DFT results

| compound | space group | case | theory | remark | result |
|---|---|---|---|---|---|
| Nb3VGa2C2 | No. 156 | - | SevenNet-0 (machine-learned potential) | - | lowest optical phonon frequency at Γ (imaginary shown as negative) 55.05 cm^-1 |
| Pd2In | Fd-3m | - | optB88-vdW | - | electronic DOS in a window of about ±0.2 eV centered on the Fermi energy 0.716 states/eV per atom |
| CoPdAgIn | Pmmm | - | DFT (PBEsol) | doubtful: it relaxed to a cell whose proportions differ from the given one's by over 8% | volume per atom 15.3 Å^3/atom |
| ordered Ga0.5Al0.5Te0.5S0.5 | No. 156 | -0.8% biaxial strain in the (0001) plane | HSE06+D3(BJ) | - | calculated energy gap 1.49 eV |
| TiSiC2 | No. 156 | - | AM05 | - | calculated direct band gap 1.039 eV |
| In2GaAsBi2 | No. 8 | - | HSE06 hybrid DFT | - | calculated energy gap 0.00 eV |
| ordered Mg0.2Cd0.8Se | No. 82 | - | r2SCAN+SOC | - | E_form -0.90 eV atom⁻¹ |
| YAg2Al | No. 225 | - | DFT (PBEsol) | - | electronic DOS in a window of about ±0.2 eV centered on the Fermi energy 0.363 states/eV per atom; average vF 6.739 10⁵ m/s; intraband plasma frequency ωp (isotropic average) 4.929 eV; product of resistivity and electron mean free path, averaged over directions 14.71 10⁻¹⁶ Ω m² |
| ordered ScTe0.5S0.5 | No. 194 | -3.6% biaxial strain in the (0001) plane | r2SCAN meta-GGA | - | a-axis lattice constant 3.713 angstrom; lattice parameter c 13.48 angstrom; theoretical density 5.149 g/cm3; average nearest-neighbor distance ⟨dNN⟩ 2.644 angstrom; min. Sc–1NN distance 2.551 angstrom; maximum distance from Sc to its first-shell neighbors 2.551 angstrom |
| zinc-blende InSb | No. 216 | +1% uniaxial strain along [110] | r2SCAN meta-GGA | - | total energy per atom referenced to zero strain 0.590 meV per atom; uniaxial stress (+ tensile, − compressive) 0.551 GPa |
| ScInZr2C4 | No. 65 | - | HISS | - | calculated energy gap 0.00 eV |
| Ta6IrPd | No. 139 | - | DFT (PBEsol) | - | bulk modulus B0 235 GPa |